Computed values

Formula; Symmetry; Functional; Result
MgVF6; P-1; r2SCAN+U; "elastic stiffness C44 47.5 GPa; elastic stiffness C55 47.4 GPa; elastic stiffness C66 40.0 GPa; elastic stiffness C14 -20.1 GPa; elastic stiffness C15 -0.8 GPa; elastic stiffness C16 -0.8 GPa"
ZnInAlSe₄ (zinc indium aluminum selenide); I-4, tetragonal; r2SCAN+rVV10; "B/G ratio 1.85; longitudinal sound velocity 3.89 km s⁻¹; speed of sound (transverse waves) 2.18 km s⁻¹; Debye-averaged speed of sound 2.43 km s⁻¹; T_Debye 247 K; κ_min 0.54 W/m·K"
Rb2SrSn2Te4; C2/m; r2SCAN+rVV10; ΔE(VB1–VB2) 0.55 eV
CeH₂CP₂O₆; C2/m, monoclinic; r2SCAN+U; "B/G ratio 1.64; longitudinal sound velocity 4.85 km s⁻¹; speed of sound (transverse waves) 2.81 km s⁻¹; Debye-averaged speed of sound 3.12 km s⁻¹; T_Debye 407 K; κ_min 1.1 W/m·K"
Y₄GeAs₂Se; P2/m, monoclinic; r2SCAN; compression modulus 77 GPa
Ti3NSe; Cmcm; r2SCAN; "Ti 3d contribution to N(E_F) in states per eV per Ti atom 1.06; N 2p contribution to N(E_F) in states per eV per N atom 0.066; Se 4p contribution to N(E_F) in states per eV per Se atom 0.090"
TcPaSiH₂; Cmcm, orthorhombic; r2SCAN; "EFG V_zz (H) 0.44 ×10²¹ V/m²; (V_xx − V_yy)/V_zz at the H site 0.02; magnitude of the H quadrupole coupling constant 0.030 MHz; max. NQR freq. (H) 0.023 MHz"
Ba-Pd-Cu-Sn compound Ba₂PdCuSn₄; Amm2, orthorhombic; r2SCAN; "5p-projected electron count per Ba site in the occupied bands 6.0; mean energy of the filled barium 5p states measured from the Fermi level -13.52 eV; 4d-projected electron count per Pd site in the occupied bands 9.4; mean energy of the filled palladium 4d states measured from the Fermi level -3.11 eV; 3d-projected electron count per Cu site in the occupied bands 9.8; mean energy of the filled copper 3d states measured from the Fermi level -3.02 eV"
KH₅ (potassium hydride); Imm2, orthorhombic; r2SCAN; band gap E_g neglecting spin-orbit coupling (r2SCAN) 3.45 eV
La-Ni-Cu compound LaNi₂Cu; R-3m, rhombohedral; r2SCAN; "nearest-neighbour Ni–Cu distance 2.42 Å; nearest-neighbour La–Ni distance 2.66 Å"
Mn4O3F5; Imm2; r2SCAN+U; V/N 11.5 Å³ per atom
ScNiAlN (scandium nickel aluminum nitride); P4/nmm, tetragonal; r2SCAN; "imaginary part of the dielectric constant due to interband transitions at 3 eV 7.9; imaginary part of the dielectric constant due to interband transitions at 5 eV 7.1"
Ba₂ScSnSe₅ (barium scandium tin selenide); Cmc2₁, orthorhombic; r2SCAN+rVV10; "nearest-neighbour Sc–Se distance 2.62 Å; nearest-neighbour Sn–Se distance 2.63 Å; nearest-neighbour Ba–Se distance 3.18 Å"
Zr₂GaP (zirconium gallium phosphide); P2₁/m, monoclinic; r2SCAN; V/N 17.8 Å³ per atom
Mg-Pd-Ag compound Mg₂Pd₅Ag; Pbam, orthorhombic; r2SCAN; "Pd 4d contribution to N(E_F) in states per eV per Pd atom 0.65; Ag 4d contribution to N(E_F) in states per eV per Ag atom 0.075"
Sc-Pd-Sn compound Sc₃Pd₄Sn; P4/mmm, tetragonal; r2SCAN; "5p-projected electron count per Sn site in the occupied bands 3.1; mean energy of the filled tin 5p states measured from the Fermi level -3.42 eV"
YRhO₃ (yttrium rhodium oxide); C2/c, monoclinic; r2SCAN; "conduction-band density-of-states effective mass 8.9 mₑ; effective density of states in the conduction band at 300 K 6.7e+20 per cm³; energy separation to the next conduction band 0.00 eV; effective mass of holes 5.2 mₑ; hole DOS mass m_dh 8.7 mₑ; effective DOS N_v (T = 300 K) 6.5e+20 per cm³"
Ti-Rh-Ir compound Ti₃Rh₂Ir; P4/mmm, tetragonal; r2SCAN; formation energy from the elements -0.84 eV/atom
La2GaSe; Cmcm; r2SCAN+rVV10; "plasma energy 2.57 eV; √⟨v_F²⟩ 3.58 ×10⁵ m/s; ρλ 29.8 ×10⁻¹⁶ Ω m²; ω_p,min 1.77 eV; ω_p,max 3.32 eV; figure of merit ρλ along the optimal transport axis 19.1 ×10⁻¹⁶ Ω m²"
Cd2ZnTe3; Cc; r2SCAN+rVV10; "conduction-band density-of-states effective mass 0.10 mₑ; effective density of states in the conduction band at 300 K 8e+17 per cm³; energy separation to the next conduction band 0.72 eV; effective mass of holes 0.56 mₑ; hole DOS mass m_dh 1.4 mₑ; effective DOS N_v (T = 300 K) 4.1e+19 per cm³"
InRaIO₆; P312, trigonal; r2SCAN; "ab-plane hole mass 7.1 mₑ; c-axis hole effective mass 4.6 mₑ"
BaCa₂SnI₈ (barium calcium tin iodide); P2/m, monoclinic; r2SCAN+rVV10; computed electronic band gap 2.76 eV
YGaIrO6; P-31c; r2SCAN; "average Bader volume per Y atom 12.8 Å^3; average Bader volume per Ga atom 6.9 Å^3; average Bader volume per Ir atom 10.5 Å^3; average Bader volume per O atom 13.2 Å^3"
K₂CaMgF₆ (potassium calcium magnesium fluoride); P4/mmm, tetragonal; HSE06; "computed minimum direct energy gap 8.90 eV; computed band gap with SOC 8.69 eV"